First-principles data

With transition-state theory on PBE0-D3(BJ), we obtain for the gas-phase reaction Ag(NEtMe) → AgH + MeN=CHMe (remark: not checked against measurements) a log10 of the high-pressure rate constant in s⁻¹ (200 °C) of -3.1, a log10 of the high-pressure rate constant in s⁻¹ (300 °C) of -0.2 and a log10 of the high-pressure rate constant in s⁻¹ (400 °C) of 1.9.

With DFT-r2SCAN, we obtain for an interstitial O2 molecule in amorphous In-Ga-Zn oxide (In:Ga:Zn = 3:1:1) (charge 0, as a triplet O2 molecule, with O bonded to no metal, and O bonded to no metal) (remark: a learned potential made the glass) a O-O bond length of 1.212 Å, a highest harmonic wavenumber of the defect's atoms, with the host held of 1518 cm-1 and a mean Bader charge of that O of -0.07 e.

With ωB97M-V/SMD//B3LYP-D4, we obtain for the oxidation of the Si-Ge bond in the SiGe cluster model SiH$_2$(OH)-Ge(SiH$_3$)$_3$ by aqueous peracetic acid (3 additional explicit water molecules, 1 M etchant, stepwise oxidation) (remark: this method missed its lab check) a Gibbs energy of the reactant complex relative to the separated reactants (25 °C) of 15.7 kJ/mol, a Gibbs energy of the intermediate relative to the separated reactants (adduct, 25 °C) of 67.8 kJ/mol, a Gibbs energy of the second transition state relative to the separated reactants (Ge-O forms, Si-Ge breaks and O-O breaks, 25 °C) of 75.6 kJ/mol and a Gibbs energy of the product complex relative to the separated reactants (25 °C) of -420.2 kJ/mol.

With HSE06 ΔSCF on r2SCAN+rVV10 geometries, we obtain for an O atom (in CO2; bonded to C) of reacted CO2 (turned into C2H3O2 (with CH3 from the slab, on Si)) on Si(111), with one CH3 on each top Si atom (coverage 0.87 per nm²) (remark: other products may be lower; less sure, as electrons probably drifted into a level that the hole pulls down) a core-level O 1s binding energy (from the vacuum level of the adsorbate-free surface, calibrated to one measured line) of 535.75 eV.

Calculations on Zn on the Ga site next to the O vacancy in monoclinic InGaZnO$_4$ (space group #10) (cation-ordered structure, lowest-energy configuration for each charge state) with DD-r2SCAN (remark: not checked against measurements) yield a lowest principal value of the elastic dipole (positive if it expands the crystal) (charge -1, Fermi level at the valence band top) of -6.0 eV, a middle principal value of the elastic dipole (positive if it expands the crystal) (charge -1, Fermi level at the valence band top) of -4.4 eV and a highest principal value of the elastic dipole (positive if it expands the crystal) (charge -1, Fermi level at the valence band top) of -2.3 eV.

With r2SCAN+rVV10, we obtain for the reaction C6H15OSi* + H* → C6H16OSi at a full inhibitor layer of butyl(dimethylamino)dimethylsilane (bound by SiMe2(nBu)(NMe2) + H* → SiC6H15* + C2H7N; 2.7 per nm²) on amorphous Al$_2$O$_3$ surface with an OH density of 7.2 nm⁻² (slab cell with a surface area of 1.11 nm²) (remark: one patch of a glass that a learned potential made; the slab has a lower form) a Bader charge of the reacting Al atom at the transition state of 2.60 e and a Bader charge of the reacting H atom at the transition state of 0.63 e.

With RPBE, we obtain for cobalt at the Σ3 (111)[1-10] symmetric tilt grain boundary in fcc copper (1 solute atom per 0.66 nm²) (remark: only its sign in r2SCAN was checked against measurements) a Rice-Wang change in the work of separation per solute atom (negative if embrittling) (solute at its most stable site on either fracture surface) of 0.02 eV.

With B2GP-PLYP-D3(BJ)//ωB97X-D3(BJ), we obtain for gaseous CoF2(NH2) (name: amidodifluorocobalt) (remark: not checked against measurements; a structure keeps a stray imaginary mode; not a one-electron transition, so may not be a spectrum's first strong band) an anion vertical detachment energy of 3.62 eV.

Calculations on brittle cleavage on a (100) plane containing an interstitial hydrogen layer in cubic Mo (space group #229) (H coverage of the plane 10.07 atoms nm⁻² or 1 per primitive 1×1 cell, no net cell charge, cleavage through a 1.58 Å interlayer gap) with RPBE on rescaled r2SCAN geometries (remark: not checked against measurements; may be of another magnetic state) yield a change in the rigid work of separation per H atom (from the pure crystal's) of -0.78 eV, a peak traction (in rigid separation, estimated at r2SCAN's peak opening) of 30.1 GPa and a relative change in the peak traction (from the pure crystal's, estimated at r2SCAN's peak opening) of -18.8 %.

Calculations on the gas-phase dissociation ReO3F → ReO2F + O with B2GP-PLYP-D3(BJ)//ωB97X-D3(BJ) (remark: not checked against measurements) yield a bond dissociation energy at 0 K of 6.12 eV.

Calculations on an F atom (bonded to C, and to Ru of the surface) of intact adsorbed CF2 on uncovered (0001) face of ruthenium (surface coverage 0.99 nm⁻²) with r2SCAN ΔSCF on r2SCAN+rVV10 geometries (remark: its lab check passed, but had no case like this) yield a core-level F 1s binding energy (from the Fermi level, calibrated to one measured line) of 685.09 eV.

With RPBE//r2SCAN+rVV10, we obtain for the reaction O-H* + SiMe3(NC4H8) → O-SiMe3* + pyrrolidine (first ligand exchange) on α-cristobalite SiO2(101) with 4.9 single silanols per nm² (1.63 nm² cell) (remark: not checked against measurements; includes a rearrangement after desorption; the by-product is still bonded) a desorption energy of the gaseous product of -1.38 eV.

Calculations on the aqueous conversion of [Ce(NH3)(H2O)8]³⁺ (tricapped trigonal prismatic, doublet) to [Ce(NH3)(H2O)6]³⁺ (capped octahedral, doublet) (liquid water as the balancing species) with ωB97M-V/SMD//B3LYP-D4 with no outer waters (remark: not checked against measurements) yield a standard Gibbs energy change at 25 °C of 8.4 kJ/mol.

With HSE06 + Boltzmann transport with a constant mean free path, we obtain for Y2MgGe2 (space group P4/mbm) (r2SCAN structure) (remark: not checked against measurements) a transverse orbital magnetoresistance Δρ/ρ (averaged over three axes, with field times mean free path at 100 T nm) of 2.3 %, a transverse orbital magnetoresistance Δρ/ρ (averaged over three axes, with field times mean free path at 1000 T nm) of 64 %, a longitudinal orbital magnetoresistance Δρ/ρ (averaged over three axes, with field times mean free path at 100 T nm) of 1.0 % and a longitudinal orbital magnetoresistance Δρ/ρ (averaged over three axes, with field times mean free path at 1000 T nm) of 18 %.

With DFT-HSE06, we obtain for O interstitial in amorphous In-Zn-O (In:Zn = 5:1) (site average, E$_F$ at the conduction-band edge, referenced to ½O$_2$) (remark: a learned potential made the glass; not checked against measurements, and a related check on crystals missed) a formation energy (charge 0) of 0.67 eV and a formation energy (charge -2) of -0.17 eV.

With ωB97M-V//ωB97X-D3(BJ), we obtain for the gas-phase dissociative electron attachment e⁻ + HfCp(OH) → Hf(OH) + Cp⁻ (remark: not checked against measurements; spin-contaminated) a thermochemical threshold energy at 0 K of 2.53 eV.